Calculated properties

r2SCAN on r2SCAN+rVV10 geometries gives a surface O atom (bonded to 3 Al; 3.3 Å below the adsorbate-free surface's top heavy atom) beside reacted Ta(NMe2)5 (turned into C10H31N5Ta (with H from the slab, on O)) on a-Al2O3 (7.2 OH/nm²) (coverage 0.45 per nm²) (remark: one small patch, and a learned potential made the glass; the surface is metastable, as it has a lower form; other products may be lower) a net Bader charge of the oxygen atom in the ground state of -1.66 e and a QTAIM charge of O in the presence of the core hole, including the hole's charge of -0.94 e. r2SCAN+rVV10 predicts that Ta(NMe2)5 adsorbed on bare bixbyite Y2O3(111) (coverage 0.52 per nm², intact) has a surface deformation energy of 1.11 eV, a ΔE_def of the adsorbate of 3.11 eV, an interaction energy (E_int) of the distorted fragments, adsorbate and surface of -6.54 eV and a nonlocal correlation contribution to the adsorption energy (dispersion) of -1.07 eV. transition-state theory on ωB97M(2)//PBE0-D3(BJ) predicts that the gas-phase reaction Ta(OtBu)5 + H2S → Ta(OtBu)4(SH) + tBuOH (remark: not checked against measurements; the saddle lies below the separated products; the barrier from the reactants' complex may be much higher) has a base-10 logarithm of the per-molecule reaction rate in s⁻¹ at 200 °C and p(co-reactant) = 100 Pa of 0.6, a base-10 logarithm of the per-molecule reaction rate in s⁻¹ at 300 °C and p(co-reactant) = 100 Pa of 0.8 and a base-10 logarithm of the per-molecule reaction rate in s⁻¹ at 400 °C and p(co-reactant) = 100 Pa of 0.9. transition-state theory on r2SCAN+rVV10 gives the reaction O-H* + SiH(NMe2)3 → O-Si(NMe2)3* + H2 (first ligand exchange) on a-SiO2 (4.1 OH/nm²) (1.45 nm² cell) (remark: this method missed its lab check on barriers; one patch of a glass that a learned potential made) a base-10 logarithm of the forward reaction rate constant (s⁻¹) from the adsorbed complex at 100 °C of -9.1, a base-10 logarithm of the forward reaction rate constant (s⁻¹) from the adsorbed complex at 200 °C of -4.3, a base-10 logarithm of the forward reaction rate constant (s⁻¹) from the adsorbed complex at 300 °C of -1.2 and a base-10 logarithm of the forward reaction rate constant (s⁻¹) from the adsorbed complex at 400 °C of 1.0. LC-ωPBE-D3(BJ)/SMD//B3LYP-D4 predicts that the aqueous cleavage of the In-O bond of In(OH)2(H2O)-OGa(OH)2(H2O) (a cluster model of an oxide of In, Ga, Zn or Sn, such as IGZO or ITO) by HF2⁻ (3 further explicit waters, etchant at 1 mol/L, a path on which the metal first binds the new group) (remark: this method missed its lab check; the change with temperature is unreliable; the metal has fewer neighbors than in many solids, so may react far more easily than its film; the metal may hold too few waters; ωB97M-V's barriers on metals are below measured ones; forms with a further bridge, which can be much lower, were left out) has a common logarithm of the transition-state theory (TST) rate per bond per second in 1 molar etchant at 80 °C of 6.5. HSE06 on r2SCAN geometries predicts that B-substituted 3C-SiC (F-43m) at a doping level of 3.0×10²¹ atoms/cm³ (6.25% of C lattice positions) (periodic array of neutral dopants, at the undoped r2SCAN lattice, no spin-orbit coupling) (remark: not checked against measurements) has a mean energy of the B p level in the valence band (above the valence band edge) of -0.90 eV, a bottom of the B p level in the valence band (above the valence band edge) of -1.04 eV, a top of the B p level in the valence band (above the valence band edge) of -0.77 eV, a filling of the B p level in the valence band of 100 % and a share on B of the B p level in the valence band of 27 %. LDA predicts that a 4-layer stack of InSe in AbbA CaaC BccB CbbC stacking (sites lettered from the bottom, anions in capitals) (remark: not checked against measurements) has an interlayer gap d between layers 1 and 2 from the bottom, measured between facing atomic planes of 2.866 Å, an interlayer gap d between layers 2 and 3 from the bottom, measured between facing atomic planes of 2.870 Å and an interlayer gap d between layers 3 and 4 from the bottom, measured between facing atomic planes of 2.951 Å. LAK gives LuNiGa (space group Pnma) (r2SCAN structure, axes b < a < c) a Sharvin conductance per unit area through the (001) plane of 0.348 ×10¹⁵ S/m², a Sharvin conductance per unit area through the (100) plane of 0.506 ×10¹⁵ S/m², a Sharvin conductance per unit area through the (010) plane of 0.600 ×10¹⁵ S/m², a Sharvin conductance per unit area through the (110) plane of 0.595 ×10¹⁵ S/m², a Sharvin conductance per unit area through the (101) plane of 0.470 ×10¹⁵ S/m² and a Sharvin conductance per unit area through the (011) plane of 0.549 ×10¹⁵ S/m². r²SCAN predicts that the polar Pca2₁ phase of Hf0.5Zr0.5O2 with 12.5 cat.% Ce ((111) film at 0% biaxial strain, one quasi-random Hf14Zr14Ce4O64 cell, single domain, axis 1 the long one and 3 along the polarization as counted from fluorite) (remark: not checked against measurements) has an elastic modulus C44 of 83 GPa, an elastic modulus C55 of 76 GPa and an elastic modulus C66 of 112 GPa. ωB97X-D3(BJ) predicts that gaseous SiH2I2⁻ (doublet, anion of: diiodosilane) has a stockholder (Hirshfeld) charge on Si of 0.01 e, a per-atom H Hirshfeld charge of -0.10 e, a per-atom I Hirshfeld charge of -0.40 e, a net Hirshfeld spin population at the Si site of 0.52, an integrated spin density on each H atom (Hirshfeld partitioning) of 0.02 and an integrated spin density on each I atom (Hirshfeld partitioning) of 0.21. HSE06-D3//r2SCAN+rVV10 predicts that H2S adsorbed on OH-terminated 4H-SiC(0001), with one OH on each top Si atom (coverage 1.02 per nm², intact) (remark: not checked against measurements; an idealized termination) has an E_slab+ads − E_slab − E_ads,free of -0.25 eV. CCSD(T)//ωB97X-D3(BJ) gives S⁻ formation from gas-phase MnS by electron attachment with loss of atomic Mn (remark: not checked against measurements) a 0 K thermochemical threshold energy of 0.77 eV. ωB97M-V/SMD//B3LYP-D4 gives the first transition state in the aqueous cleavage of the Si-Si bond of SiH(OH)-Si on an edge of a ten-atom cage cut from silicon and capped with H, as on a (100) face (a cluster model of silicon) by F⁻ (3 further explicit waters, etchant at 1 mol/L, associative path; at this point: Si-F forms) a Wiberg bond order (WBO) of the silicon–silicon bond to the leaving group of 0.94, a net atomic charge of the silicon centre from intrinsic atomic orbitals of 0.77 e, an IAO partial charge of the leaving silicon atom of 0.01 e and a WBI of the forming Si–F bond of 0.12. scalar-relativistic r2SCAN predicts that a pair of neutral Be and O atoms in vacuum (lowest electronic state found, spin-unrestricted) has a ⟨S²⟩ at 0.05 Å of 0.00, a ⟨S²⟩ at 0.07 Å of 0.29, a ⟨S²⟩ at 0.1 Å of 0.61, a ⟨S²⟩ at 0.125 Å of 0.78, a ⟨S²⟩ at 0.15 Å of 0.75 and a ⟨S²⟩ at 0.2 Å of 0.00. rev-vdW-DF2 gives nitrogen replacing one aluminum atom in the outermost layer of the (110) surface of IrAl terminated by aluminum and iridium (N relaxes off the site) (remark: this method missed its lab check on pure metals; metastable, as the impurity lies lower away from the site) a reaction energy of N-for-Al substitution by NH3 gas, with 3/2 H2(g) and solid Al as by-products of 4.52 eV and a solute segregation energy (zero at the corresponding site 4.4 Å deep, negative where this site is more stable) of -1.44 eV. DD-RSH-CAM predicts that interstitial Na in cubic SrTiO3 (space group Pm-3m) has a distance between Na and its nearest neighbor O in the +1 charge state of 2.05 Å. r2SCAN ΔSCF on r2SCAN+rVV10 geometries predicts that a surface Ni atom (bonded to 6 Al and 4 Ni, and to O of the adsorbate; 0.1 Å below the adsorbate-free surface's top heavy atom) beside reacted acetic acid (split into C2H3O (on Al and Ni) and OH (on Al and Ni)) on bare NiAl(110) (coverage 1.08 per nm²) (remark: its lab check passed, but had no case like this; other products may be lower) has a Ni 2p3/2 core-electron binding energy (CEBE) from EF on a scale anchored to one measured line of 852.37 eV, a Ni 2p3/2 BE shift from the substrate signal of -0.50 eV, an initial-state term of ΔEB(Ni 2p3/2) relative to the substrate line of -0.31 eV and a relaxation contribution to the Ni 2p3/2 chemical shift with respect to the substrate peak of -0.19 eV. HSE06 gives a Ge-on-Hf substitution in ordered Hf0.5Zr0.5O2 (space group Pc) (polar orthorhombic phase, Hf and Zr in alternate (001) planes, charge +1, spin 1/2, about C1 symmetry, nucleus: Zr with 7 O at 2.01 to 2.39 Å, 2.39 Å from the atom with the most spin) (remark: the isotropic part is numerically unsure by about 3 MHz; the isotropic part lacks core polarization) a ⁹¹Zr isotropic hyperfine coupling constant of 3.94 MHz. r2SCAN+rVV10 gives bismuth-doped ZrO2 in the polar Pca2_1 phase, Bi on 6.25% of cation sites with compensating V_O on 1.56% of O sites (stress-free, one quasi-random Zr30Bi2O63 cell, single domain, axis 1 the long one and 3 along the polarization as counted from fluorite) (remark: not checked against measurements) an elastic modulus C44 of 83 GPa, an elastic modulus C55 of 80 GPa and an elastic modulus C66 of 110 GPa. r²SCAN gives an O atom (bonded to 3 In and 1 Zn; 3.08 Å from the defect) at an O vacancy holding one H (charge +1; as H on metal; the missing O was bonded to 3 In and 1 Zn; nearest metals In at 1.9 Å, In at 2.5 Å, Zn at 2.6 Å, In at 2.7 Å and In at 3.3 Å) in amorphous In-Ga-Zn oxide (In:Ga:Zn = 2:1:1) (remark: not checked against measurements; a learned potential made the glass; includes a lasting rearrangement of the glass; without the cell's charged background, about 0.2 eV higher per unit of positive charge; with the core hole its sign may differ) an initial-state O 1s core-level shift (CLS) from the mean O binding energy in the defect-free film of -0.32 eV and an initial-state chemical shift of the O 1s XPS binding energy from the same atom's defect-free value of -0.19 eV. r²SCAN gives cobalt disilicide (CoSi2) (space group Fm-3m) (fluorite-type structure, under a constant hydrostatic pressure of 4 GPa, in shear on (001) along [110], other stresses relaxed, stress and strain counted from the hydrostatic state) (remark: the structure may change to another form before the highest stress; past the first instability in r2SCAN) an enthalpy per atom relative to the unsheared state at a shear strain of 28% of 258.4 meV atom⁻¹, an enthalpy per atom relative to the unsheared state at a shear strain of 31.5% of 330.6 meV atom⁻¹, an enthalpy per atom relative to the unsheared state at a shear strain of 35% of 409.5 meV atom⁻¹, an enthalpy per atom relative to the unsheared state at a shear strain of 38.5% of 491.9 meV atom⁻¹ and an enthalpy per atom relative to the unsheared state at a shear strain of 42% of 572.9 meV atom⁻¹. r²SCAN predicts that interstitial H near the interface of pseudomorphic Si on Si0.75Ge0.25(001) (8.2 Å into the Si0.75Ge0.25 from interface 1, bonded to 2 Si at charge +1, bonded to 1 Si at charge -1) (remark: one site in one model; shallow levels aren't counted) has an equilibrium charge state with EF = E_VBM of Si0.75Ge0.25 of 1 e and a stable charge state for the Fermi level at the Si0.75Ge0.25 conduction band minimum of -1 e. rev-vdW-DF2//r2SCAN+rVV10 predicts that the reaction MoO2(acac)2 → C10H13MoO6* + H* (by C-H scission; MoO2(acac)2 = bis(acetylacetonato)dioxomolybdenum) at a full inhibitor layer of butanethiol (bound by BuSH → C4H9S* + ½ H2; 5.9 per nm²), less one molecule per cell, on Mo(110) (clean surface) (1.54 nm² cell) (remark: not checked against measurements; an unconfirmed saddle) has a ΔETS (vs. separated reactants) of 0.99 eV, an activation energy from the adsorbed state of 1.66 eV and an inhibitor-induced shift in transition-state energy (inhibited minus uninhibited surface, each at its best site) of 6.82 eV. RPBE + transition-state theory with r2SCAN vibrations gives paired Al and Hf vacancies in Al3Hf (space group I4/mmm) (D022 structure) (remark: the same calculation in r2SCAN missed its lab check on diffusion in compounds; a lower path may exist) a log10(D_defect,c / cm² s⁻¹) at 300 °C of -19.7. HSE06 on r2SCAN geometries predicts that an O atom (bonded to 2 In and 1 Ga; 2.89 Å from the defect) at an O vacancy (charge +2; the missing O was bonded to 3 In; nearest metals In at 2.3 Å, In at 2.4 Å, In at 2.7 Å, Ga at 3.0 Å and Zn at 3.1 Å) in non-crystalline In–Ga–Zn oxide with [In]:[Ga]:[Zn] = 4:2:3 (remark: such values missed their lab check; a learned potential made the glass; includes a lasting rearrangement of the glass) has a NQCC C_Q for ¹⁷O of 6.59 MHz. r²SCAN predicts that oxygen vacancy in amorphous indium–gallium–zinc oxide (In:Ga:Zn atomic ratio 1:1:4) (remark: a learned potential made the glass; not checked against measurements) has a σ over sites of the lowest single-hop barrier for vacancy migration, charge +2 of 0.32 eV. ωB97X-D3(BJ) gives the MoF5···HCl precursor complex on the gas-phase protolysis pathway to MoClF4 + HF (doublet) a Mo-F internuclear distance for the bond broken in going from reactants to products of 1.82 Å, a Mayer bond order of the Mo–F bond broken in the reaction of 0.92, a H-Cl internuclear distance for the bond broken in going from reactants to products of 1.29 Å, a Mayer bond order of the H–Cl bond broken in the reaction of 0.95, a r_Mo–Cl (bond formed during the reaction) of 2.74 Å and a bond order (Mayer) of the Mo–Cl bond formed on going from reactants to products of 0.36. r2SCAN+rVV10 predicts that gadolinium-doped Hf0.5Zr0.5O2 in the polar Pca2_1 phase, Gd on 6.25% of cation sites with compensating V_O on 1.56% of O sites ((111) film at -1% biaxial strain, one quasi-random Hf15Zr15Gd2O63 cell) has an effective coordination of O atoms of 3.4 and a mean bond distance of O to its bonded neighbours of 2.134 Å. r2SCAN ΔSCF on r2SCAN+rVV10 geometries predicts that a Mo atom (bonded to 2 O and 2 Cl, and to Ge of the surface) of intact adsorbed MoO2Cl2 on bare Ge(100), with buckled dimers (p(2×2)) (coverage 0.78 per nm²) (remark: not checked against measurements; less sure, as electrons probably drifted into a level that the hole pulls down; less sure for a transition metal in a compound) has a Mo 3d5/2 core-level shift (CLS) referenced to Mo with 2 O and 2 Cl neighbors in the free MoO2Cl2 molecule of -4.22 eV and a final-state contribution to the Mo 3d5/2 core-level shift relative to Mo bonded to 2 O and 2 Cl in gas-phase MoO2Cl2 of -3.51 eV. transition-state theory on r2SCAN+rVV10 predicts that the reaction N-H* + MoCp2H2 → N-MoH2(C5H5)* + CpH (MoCp2H2 = bis(cyclopentadienyl)dihydridomolybdenum) at a full inhibitor layer of acetylacetone (enol) (bound by Hacac + NH2* → C5H7O2* + NH3; 3.4 per nm²) on amorphous Si3N4 with 4.3 NH2 and 4.3 NH per nm² (1.16 nm² cell, gas at 10 Pa) (remark: not checked against measurements; a structure isn't fully relaxed; from a constrained structure, not a true saddle; its edge-sharing tetrahedra may be unusually reactive; one patch of a glass that a learned potential made; the final products' energy is unknown; the slab has a lower form; with estimated vibrations) has a log10 of the net turnover frequency in s⁻¹ at 150 °C, neglecting competing reactions of -86.5, a log10 of the net turnover frequency in s⁻¹ at 250 °C, neglecting competing reactions of -70.3 and a log10 of the net turnover frequency in s⁻¹ at 350 °C, neglecting competing reactions of -59.2. r2SCAN+rVV10 gives the etch step *RuO3 + *F → RuO3F(g) (the Ru is an adatom, and takes F from the terrace) on Ru(0001) with a terrace F density of 4.0 per nm² (1.01 nm² cell) (remark: not checked against measurements; other bonds change too; the path was followed in a higher electronic state) a reaction energy to the adsorbed products, before desorption of 0.27 eV. LDA on r2SCAN geometries gives 1/3[1-100](0001) slip in titanium (Ti) (space group P63/mmc) (under 2% tensile biaxial strain in the plane) (remark: not checked against measurements) an unstable SFE with out-of-plane relaxation only of 422 mJ/m² and a generalized stacking fault energy (GSFE) at the end of the slip path, relaxed only normal to the fault plane of 356 mJ/m².